{"compound": "ScAgGa", "space_group": "P-6m2", "method": "DFT (PBEsol)", "product of resistivity and electron mean free path, averaged over directions [10⁻¹⁶ Ω m²]": 10.13, "in-plane ρλ product [10⁻¹⁶ Ω m²]": 15.39, "ρ0λ along c [10⁻¹⁶ Ω m²]": 6.016, "Hill-averaged Poisson ratio": 0.273, "polycrystalline longitudinal sound velocity [km/s]": 4.879, "polycrystalline transverse sound velocity [km/s]": 2.724}
{"compound": "LuCuGa", "space_group": "P6₃/mmc", "method": "DFT (PBEsol)", "product of resistivity and electron mean free path, averaged over directions [10⁻¹⁶ Ω m²]": 10.46, "in-plane ρλ product [10⁻¹⁶ Ω m²]": 14.86, "ρ0λ along c [10⁻¹⁶ Ω m²]": 6.574, "Hill-averaged Poisson ratio": 0.244, "polycrystalline longitudinal sound velocity [km/s]": 4.253, "polycrystalline transverse sound velocity [km/s]": 2.476}
{"compound": "VW3", "space_group": "P4/mmm", "method": "DFT (PBEsol)", "product of resistivity and electron mean free path, averaged over directions [10⁻¹⁶ Ω m²]": 9.579, "in-plane ρλ product [10⁻¹⁶ Ω m²]": 9.724, "ρ0λ along c [10⁻¹⁶ Ω m²]": 9.302, "Hill-averaged Poisson ratio": 0.301, "polycrystalline longitudinal sound velocity [km/s]": 5.345, "polycrystalline transverse sound velocity [km/s]": 2.851}
{"compound": "Pt2CuAl", "space_group": "I4/mmm", "method": "DFT (PBEsol)", "product of resistivity and electron mean free path, averaged over directions [10⁻¹⁶ Ω m²]": 10.76, "in-plane ρλ product [10⁻¹⁶ Ω m²]": 13.83, "ρ0λ along c [10⁻¹⁶ Ω m²]": 7.446, "Hill-averaged Poisson ratio": 0.335, "polycrystalline longitudinal sound velocity [km/s]": 4.751, "polycrystalline transverse sound velocity [km/s]": 2.369}
{"compound": "Ba₂Ag", "space_group": "I4/mmm", "method": "DFT (PBEsol)", "product of resistivity and electron mean free path, averaged over directions [10⁻¹⁶ Ω m²]": 19.58, "in-plane ρλ product [10⁻¹⁶ Ω m²]": 17.80, "ρ0λ along c [10⁻¹⁶ Ω m²]": 24.46, "Hill-averaged Poisson ratio": 0.252, "polycrystalline longitudinal sound velocity [km/s]": 2.435, "polycrystalline transverse sound velocity [km/s]": 1.403}
{"compound": "BaNiCu", "space_group": "P6̄m2", "system": "at the lattice parameters of BaNiZn", "method": "r2SCAN meta-GGA", "product of resistivity and electron mean free path, averaged over directions [10⁻¹⁶ Ω m²]": 18.35, "in-plane ρλ product [10⁻¹⁶ Ω m²]": 14.18, "ρ0λ along c [10⁻¹⁶ Ω m²]": 44.69}
{"compound": "BaMgCd", "space_group": "P6̄m2", "method": "DFT (PBEsol)", "product of resistivity and electron mean free path, averaged over directions [10⁻¹⁶ Ω m²]": 18.37, "in-plane ρλ product [10⁻¹⁶ Ω m²]": 15.73, "ρ0λ along c [10⁻¹⁶ Ω m²]": 27.63, "Hill-averaged Poisson ratio": 0.282, "polycrystalline longitudinal sound velocity [km/s]": 2.748, "polycrystalline transverse sound velocity [km/s]": 1.514}
{"compound": "ordered Ba₀.₅Ca₀.₅", "space_group": "Cmmm", "method": "SG4", "remark": "doubtful", "product of resistivity and electron mean free path, averaged over directions [10⁻¹⁶ Ω m²]": 25.88}